First-principles data

Compound & System & Functional & Remark & Result \\
\hline
Ag at the Σ9 (111)/(-1-15)[1-10] asymmetric tilt grain boundary in fcc Cu & substituting for Cu 1.2 Å from the boundary plane, one solute atom per 1.00 nm² & r²SCAN & this method missed its lab check & segregation energy from a substitutional site in bulk Cu (negative if bound) -0.32 eV \\
Zn at the Cu(111)/α-quartz SiO2(0001) coincidence interface with O-terminated SiO2 & 1 solute per 0.66 nm², 4:1 surface unit cell match, twist angle 0°, SiO2 strain 2.8% and 2.8% & PBEsol & not checked against measurements; an idealized interface, with no sites tried inside the SiO2 & segregation energy from a substitutional site in bulk Cu (negative if bound) (most stable site) -0.21 eV \\
interfacial Mn in the Cu(111)/bcc-Ta(110) coincidence-lattice supercell & solute coverage 1 atom per 0.78 nm², 14:10 coincidence cell, 10.2° rotation, Ta strained 3.1% and -2.7% & RPBE & not checked against measurements; an idealized interface, with no sites tried inside the Ta & segregation energy from a substitutional site in bulk Cu (negative if bound) (most stable site) -0.15 eV \\
Cl segregant at the coincidence interface between Cu(111) and β-Si3N4(0001) & preferred interstitial site, one solute in every 0.50 nm², 9:1 surface cells coincident, 0° twist, Si3N4 lattice strained by -0.3% and -0.3% & r²SCAN & not checked against measurements; an idealized interface, with no sites tried inside the Si3N4 & segregation energy from a substitutional site in bulk Cu (negative if bound) -0.55 eV \\
cobalt at the coincidence-lattice interface between the (001) faces of Cu and TiN & 1 solute per 0.83 nm², 13:9 surface unit cell match, twist angle 33.7°, TiN strain 1.5% and 1.5% & RPBE & not checked against measurements; an idealized interface, with no sites tried inside the TiN & segregation energy from a substitutional site in bulk Cu (negative if bound) (most stable site) -0.51 eV \\
Cu(111)/double-layer graphene coincidence interface containing Sn & a single solute atom per 0.66 nm², 12:13 in-plane cell ratio, misoriented by 16.1°, graphene strained -1.5%/-1.5% & RPBE+D4 & not checked against measurements; an idealized interface, with no sites tried inside the graphene & segregation energy from a substitutional site in bulk Cu (negative if bound) (most stable site) -1.24 eV \\
Ag solute atom at a CSL interface of Cu(111) and Ti(0001) & solute coverage 1 atom per 0.66 nm², 4:3 coincidence cell, 30° rotation, Ti strained -0.6% and -0.6% & r²SCAN & not checked against measurements; an idealized interface, with no sites tried inside the Ti & segregation energy from a substitutional site in bulk Cu (negative if bound) (most stable site) -0.07 eV \\
In at the coincidence-lattice interface between Cu(111) and Si-terminated 3C-SiC(111) & 1 solute per 0.72 nm², 13:9 surface unit cell match, twist angle 13.9°, SiC strain -1.4% and -1.4% & PBEsol & not checked against measurements; an idealized interface, with no sites tried inside the SiC & segregation energy from a substitutional site in bulk Cu (negative if bound) (most stable site) -0.05 eV \\
chlorine at the coincidence-lattice interface of copper (111) with the nitrogen-terminated (0001) face of WC-type TaN & 1 solute per 0.66 nm², 4:3 surface unit cell match, twist angle 30°, TaN strain -0.6% and -0.6% & r²SCAN & not checked against measurements; an idealized interface, with no sites tried inside the TaN & segregation energy from a substitutional site in bulk Cu (negative if bound) (most stable site) -0.24 eV \\
sulfur at the coherent interface between copper (111) and bilayer hexagonal BN & 1 solute per 0.66 nm², 1:1 surface unit cell match, twist angle 0°, BN strain 0.7% and 0.7% & rev-vdW-DF2 & not checked against measurements; an idealized interface, with no sites tried inside the BN & segregation energy from a substitutional site in bulk Cu (negative if bound) (most stable site) -1.27 eV \\
Cl solute atom at a CSL interface of Cu(111) and Ru(0001) & Cu site, d = 1.1 Å from interface, 0.72 nm²/solute atom, surface cells 13:12, twist θ = 16.1°, ε(Ru) = -2.7% and -2.7% & r²SCAN & not checked against measurements; an idealized interface, with no sites tried inside the Ru & segregation energy from a substitutional site in bulk Cu (negative if bound) -0.28 eV \\